PBE0-D3(BJ)//ωB97X-D3(BJ) predicts that the gas-phase dissociative ionization e⁻ + Hmmp → CH3OCHC(CH3)2OH⁺ + H + 2 e⁻ (parent molecule: 1-methoxy-2-methyl-2-propanol) has a thermochemical onset at 0 K of 10.27 eV.
PBEsol ΔSCF on r2SCAN+rVV10 geometries gives a C atom (bonded to 2 H and 2 C) of intact adsorbed EtCOOH on bare RuAl(110) (coverage 1.00 per nm²) (remark: its lab check passed, but had no case like this) a C 1s core-electron binding energy (CEBE) from E_F on a scale anchored to one measured line of 285.12 eV.
r2SCAN+rVV10 gives an N atom (bonded to 2 C and Al, and to Ru of the surface; one of 3 alike) of intact adsorbed Al(NMe2)3 on adsorbate-free Ru (0001) facet (surface coverage 0.99 nm⁻²) an interatomic distance between bonded N and C atoms of 1.47 Å, an interatomic distance between bonded N and Al atoms of 1.90 Å, a N(adsorbate)-Ru(surface) bond distance of 2.28 Å and a perpendicular height above the outermost heavy atom of the adsorbate-free substrate of 2.4 Å.
HSE06 on r2SCAN geometries predicts that Ru migration by the vacancy mechanism in V2AlC [P63/mmc] (on Al's site, paired with a vacancy of Al) (remark: not checked against measurements; a hybrid on so coarse a k-mesh is unreliable in a metal; activation energies built on it missed their lab check) has a migration energy in the (001) plane of 1.24 eV and a highest saddle-point energy for solute jumps, relative to the most stable solute–vacancy pair of 1.24 eV.
ωB97X-D3(BJ) gives gaseous IrCl3Br (name: bromotrichloroiridium) (remark: a ground state's spin is unsure) a net atomic charge of iridium in the Hirshfeld scheme of 0.34 e, a Hirshfeld charge on each Cl atom of -0.09 e, a net atomic charge of bromine in the Hirshfeld scheme of -0.05 e, a Hirshfeld N_α − N_β for the Ir atom of 1.88, a Hirshfeld spin density on each chlorine atom of 0.28 and a Hirshfeld N_α − N_β for the Br atom of 0.30.
PBEsol ΔSCF on r2SCAN+rVV10 geometries gives a Si atom (bonded to 3 H, and to Ti of the surface) of intact adsorbed SiH4 on clean C54-TiSi₂(001) (surface coverage 0.64 nm⁻²) (remark: not checked against measurements; the thin slab distorts; the surface is metastable, as it has a lower form) a XPS chemical shift of Si 2p3/2 vs. Si bonded to 4 H in SiH₄(g) (adsorbate-free surface work function added) of -3.29 eV.
transition-state theory on HSE06-D3(BJ)//r2SCAN+rVV10 predicts that the reaction [C5H9O2]* + Ru(EtCp)2 → EtCp* + [C5H9O2]Ru(EtCp) (Ru(EtCp)2 = bis(ethylcyclopentadienyl)ruthenium) at a full inhibitor layer of pivalic acid (bound by tBuCOOH + OH* → C5H9O2* + H2O; 2.8 per nm²), less one molecule per cell, on amorphous SiO₂ with 4.1 OH per 100 Å² of surface (supercell area 1.45 nm², p_gas = 10 Pa) (remark: not checked against measurements; from a constrained structure, not a true saddle; one patch of a glass that a learned potential made; the final products' energy is unknown; the slab has a lower form; with estimated vibrations) has a log10(r_net / s⁻¹) per site at 150 °C, competing reactions neglected of -57.3, a log10(r_net / s⁻¹) per site at 250 °C, competing reactions neglected of -47.0 and a log10(r_net / s⁻¹) per site at 350 °C, competing reactions neglected of -40.0.
r2SCAN + SOC + a Boltzmann size-effect model predicts that Sc₂RuIn [P4/mmm, no. 123] (single-crystalline, specularity parameter p = 0, average over crystal orientations) (remark: not checked against measurements; its bulk resistivity comes from a calculation that missed its lab check) has a 295 K resistivity of a square nanowire, 5 nm × 5 nm cross-section of 59.1 uOhm cm, a 295 K resistivity of a square nanowire, 10 nm × 10 nm cross-section of 36.9 uOhm cm, a 295 K resistivity of a square nanowire, 20 nm × 20 nm cross-section of 25.7 uOhm cm and a 295 K resistivity of a square nanowire, 50 nm × 50 nm cross-section of 19.3 uOhm cm.
r2SCAN gives vacancy-compensated Sr-doped Pca2₁ Hf₀.₅Zr₀.₅O₂, Sr on 3.12% of cation sites and vacancies on 1.56% of O sites (fully relaxed Zr₁₆Hf₁₅SrO₆₃ supercell, one special quasi-random structure) a mean static relative permittivity at constant strain of 23.9, a clamped static relative permittivity along a (long axis) of 20.8, a static dielectric tensor component ε_22 at constant strain of 25.3 and a static dielectric constant parallel to the polarization axis c at constant strain of 25.6.
harmonic transition-state theory on rev-vdW-DF2 gives the step in which adsorbed TaBr₅ and adsorbed SiH₃ react to give adsorbed TaBr₄ and adsorbed SiH₃Br on Si-terminated TaSi₂(101̄2) (remark: this method missed its lab check on barriers; a lower path, on which other bonds change too, may exist; the barrier may be far too high, as the path may not begin at the reactant's lowest pose; only an estimate, as no saddle converged) a log10 of the forward rate constant in site⁻¹ s⁻¹ at 200 °C and unit coverages of -2.9, a log10 of the forward rate constant in site⁻¹ s⁻¹ at 300 °C and unit coverages of -0.1, a log10 of the forward rate constant in site⁻¹ s⁻¹ at 400 °C and unit coverages of 1.9 and a log10 of the site-normalized backward rate constant in s⁻¹ at unit coverages, 300 °C of 1.7.
transition-state theory on r2SCAN+rVV10 gives the reaction O-[C3H9Si]* + HfI4 → O-HfI3* + [C3H9Si]I at a full inhibitor layer of (dimethylamino)trimethylsilane (bound by SiMe3(NMe2) + H* → SiC3H9* + C2H7N; 2.5 per nm²), less one molecule per cell, on amorphous HfO₂ with 6.7 OH per 100 Å² of surface (supercell area 1.19 nm², p_gas = 10 Pa) (remark: not checked against measurements; one patch of a glass that a learned potential made; with estimated vibrations) a log10(r_net / s⁻¹) per site at 150 °C, competing reactions neglected of -4.8, a log10(r_net / s⁻¹) per site at 250 °C, competing reactions neglected of -3.9 and a log10(r_net / s⁻¹) per site at 350 °C, competing reactions neglected of -3.6.
RPBE//PBE0-D3(BJ) gives the gas-phase reaction Hf(CH3O)(MeCp)2(CH3) → Hf(CH3O)(MeCp)2 + CH3 (remark: not checked against measurements) a reaction enthalpy Δ_rH at T = 298 K of 222.3 kJ/mol.
r2SCAN predicts that the intrinsic stacking fault on (111) in ZnS [F-43m] (with 2×10²⁰ free holes per cm³) (remark: not checked against measurements) has a fault energy per unit area of 12.5 mJ/m².
r2SCAN on r2SCAN+rVV10 geometries predicts that an F atom (in F5Mo; bonded to Mo, and to Ni of the surface) of reacted MoF6 (split into F4Mo (on Ni and Si) and 2 × F (on Si)) on clean NiSi(010) slab (Miller indices referred to the Pnma cell with b shortest) (surface coverage 0.89 nm⁻²) (remark: the thin slab distorts; the surface is metastable, as it has a lower form; other products may be lower) has a ground-state q_Bader(F) of -0.63 e, a Bader charge of F with the core hole (hole charge included) of -0.02 e and a Bader electrons gained by the adsorbate upon core-hole creation (overestimates the charge transfer) of 0.70.
r2SCAN gives a Ga atom (bonded to 4 O; 2.10 Å from the defect) at an O vacancy (charge +2; the missing O was bonded to 2 In, 1 Ga and 1 Zn; nearest metals Ga at 2.1 Å, In at 2.3 Å, Zn at 2.5 Å, In at 2.7 Å and Ga at 3.6 Å) in amorphous In-Ga-Zn-O (In:Ga:Zn = 1:3:2) (remark: not checked against measurements; a learned potential made the glass; includes a lasting rearrangement of the glass; without the cell's charged background, about 0.2 eV higher per unit of positive charge; with the core hole its sign may differ) a Ga 1s binding energy shift without final-state effects, relative to the Ga average in the defect-free film of 0.24 eV and an initial-state ΔBE(Ga 1s) vs. the same atom without the defect of 0.64 eV.
RPBE//r2SCAN+rVV10 gives butanethiol adsorbed on bare (111) face of copper (slab cell with a surface area of 0.88 nm²) (remark: not checked against measurements) an adsorption energy of the intact molecule, negative when bound of 0.22 eV.
r2SCAN+rVV10 predicts that a wurtzite ZnO (0001) slab model (space group P63mc, 3 cation layers, no substrate) (2×2 periodicity, ion pairs adsorbed at 2 per 36 Å², OH⁻ on the positive side and H⁺ on the negative side) (remark: not checked against measurements) has an expansion (+) or contraction (−) of the 1–2 cation layer spacing relative to bulk (numbering starts at the face the polarization points toward) of 0.8 % and an expansion (+) or contraction (−) of the 2–3 cation layer spacing relative to bulk (numbering starts at the face the polarization points toward) of 0.3 %.
r2SCAN+rVV10//rev-vdW-DF2 predicts that SiH₂OC(CH₃)(CHC(CH₃)(O))* → SiH₂* + acac* on Ni(111) (acac: acetylacetonate) (remark: the same calculation in rev-vdW-DF2 missed its lab check; the saddle has no imaginary mode on a rigid slab) has an E_TS − E_IS, with the adsorbed reactant as initial state of 0.50 eV.
rev-vdW-DF2//r2SCAN+rVV10 gives MoCl5 adsorbed on a full inhibitor layer of hexanethiol (bound by HexSH + OH* → C6H13S* + H2O; 4.5 per nm²), less one molecule per cell, on amorphous Al₂O₃ with 7.2 OH per 100 Å² of surface (slab cell with a surface area of 1.11 nm²) (remark: not checked against measurements; includes a rearrangement of the surface; one patch of a glass that a learned potential made; the slab has a lower form) an adsorption energy of the intact molecule, negative when bound of -0.71 eV.
r2SCAN with half a core hole predicts that an O atom (of a hydroxyl; neighbours Zn at 2.02 Å (which has 5 O), Zn at 2.08 Å (4 O), In at 2.39 Å (6 O); H at 0.979 Å; 0.98 Å from the defect) at interstitial H (charge +1; as a hydroxyl; nearest metals Zn at 2.4 Å, Zn at 2.5 Å, Zn at 2.5 Å, In at 2.7 Å and Ga at 2.9 Å) in amorphous-phase InGaZnO₄ (broadening = 1 eV, energy calibrated to expt. ZnO peak) (remark: not checked against measurements; a learned potential made the glass) has an O K-edge XANES peak height (absolute cross section, peak 1 of 2) of 0.99 Mb and a peak absorption cross section at the oxygen K edge (2nd peak out of 2) of 1.23 Mb.
transition-state theory on r2SCAN+rVV10 (no better than guessing on published processes) gives the initial uptake of bis(cyclopentadienyl)cobalt with no inhibitor on Cu₂O(100) model of Cu native oxide with 5.6 bridging OH nm⁻² compared with amorphous SiO₂ with 4.1 OH nm⁻² (P_prec = 10 Pa) (remark: this method missed its lab check on sticking probabilities; first steps on ideal surfaces, not a film's selectivity; one patch of a glass that a learned potential made; the slab has a lower form; this approach missed its lab check on selectivity) a log₁₀ of the uptake-rate ratio of oxidized Cu to SiO₂ at 150 °C of -4.1, a log₁₀ of the uptake-rate ratio of oxidized Cu to SiO₂ at 250 °C of -3.7 and a log₁₀ of the uptake-rate ratio of oxidized Cu to SiO₂ at 350 °C of -3.2.
LAK gives ruthenium-electrode stack, Ru(0001)/a-HfO₂/Ru(0001), with one oxygen vacancy (site in the amorphous HfO₂ film with 3 Hf bonds, 9.3 Å from the electrode's outermost plane at interface 1, 10.5×10¹³ cm⁻²) (remark: one site in one model) an equilibrium defect charge state at the electrode's Fermi level of 2 e and a number of electrons transferred from the defect to the electrode (Bader) of 0.81.
harmonic transition-state theory on rev-vdW-DF2 predicts that the reaction HI* → H* + I* on Co(0001) (remark: this method missed its lab check on barriers; no saddle was found on the path) has a log10(k_1/s⁻¹), forward step, T = 200 °C of 12.9, a log10(k_1/s⁻¹), forward step, T = 300 °C of 13.1, a log10(k_1/s⁻¹), forward step, T = 400 °C of 13.1, a log10 of the site-normalized backward rate constant in s⁻¹ at unit coverages, 300 °C of -4.2 and a common logarithm of the reaction probability per molecule striking the surface from the gas at 300 °C of 0.0.
CCSD(T)//ωB97X-D3(BJ) predicts that the gas-phase dissociation AlH(NMe3) → Al(NMe3) + H (remark: not checked against measurements) has a BDE(0 K) of 3.15 eV.